[r²SCAN molecular dynamics] amorphous HfO2 with 6.7 OH per nm², recoil ejection of OH from the surface, individual trajectory after a 6.675 eV surface-normal kick toward the vacuum on OH as a whole, linked to the slab by 1 O–Hf bond, its O located 0.54 Å below the uppermost atom, 1.19 nm² cell at 0 K (remark: a learned potential made the glass): net restoring force F acting on the recoiling OH at 6.35 fs = 2.77 eV/Å, net restoring force F acting on the recoiling OH at 13.46 fs = 2.48 eV/Å, net restoring force F acting on the recoiling OH at 20.19 fs = 1.92 eV/Å, net restoring force F acting on the recoiling OH at 29.11 fs = 1.41 eV/Å, net restoring force F acting on the recoiling OH at 39.61 fs = 1.06 eV/Å, net restoring force F acting on the recoiling OH at 51.61 fs = 0.66 eV/Å